{"formula": "TeAsCl", "sg": "#156", "xc": "rVV10", "elastic tensor component C13 [GPa]": 21.87, "elastic tensor component C33 [GPa]": 42.80, "elastic tensor component C44 [GPa]": 17.89, "Poisson's ratio νH in the Hill approximation": 0.265}
{"formula": "PbCdSeTe", "sg": "#160", "xc": "LDA", "enthalpy of formation [eV per atom]": -0.38}